Calculated properties

PBEsol on r2SCAN geometries run on cubic tantalum carbide [Fm-3m, no. 225], solute Ge atoms, chemical-potential range limited by precipitation of the pure elements or by vacancies forming spontaneously, without other compounds as competing phases (remark: the same calculation in r2SCAN missed its lab check) finished: activation energy for C-vacancy-mediated diffusion at equilibrium under Ta-rich conditions, referenced to the most stable site = 3.92 eV, activation energy for C-vacancy-mediated diffusion at equilibrium under C-rich conditions, referenced to the most stable site = 5.21 eV
RPBE on r2SCAN geometries run on hexagonal tungsten carbide [P-6m2, no. 187], solute Ru atoms, chemical-potential range limited by precipitation of the pure elements or by vacancies forming spontaneously, without other compounds as competing phases (remark: the same calculation in r2SCAN missed its lab check; this route is in doubt) finished: activation energy for C-vacancy-mediated diffusion at equilibrium under W-rich conditions, referenced to the most stable site = 10.24 eV, activation energy for C-vacancy-mediated diffusion at equilibrium under C-rich conditions, referenced to the most stable site = 11.45 eV
optB86b-vdW on r2SCAN geometries run on TiC [Fm-3m], dissolved Ru, rich limits set by the pure elements or spontaneous vacancies, ignoring other compounds (remark: the same calculation in r2SCAN missed its lab check) finished: activation energy for C-vacancy-mediated diffusion at equilibrium under Ti-rich conditions, referenced to the most stable site = 4.88 eV, activation energy for C-vacancy-mediated diffusion at equilibrium under C-rich conditions, referenced to the most stable site = 7.46 eV